formula & symmetry & system & functional & result \\
\hline
Ag1 Lu1 Mg2 & No. 216 & - & DFT-HSE06 & formation energy -0.14 eV/atom \\
RuPt5 & Cmmm & - & DFT-r2SCAN & lowest optical phonon at the zone centre (negative if imaginary) 96.35 cm⁻¹ \\
Ca1 Cu2 Si1 & No. 166 & - & HSE12s & calculated band gap 0.00 eV \\
ordered Hf0.5Zr0.5S2 & No. 164 & +1.5% biaxial strain in the (0001) plane & B3PW91 & calculated band gap 2.13 eV \\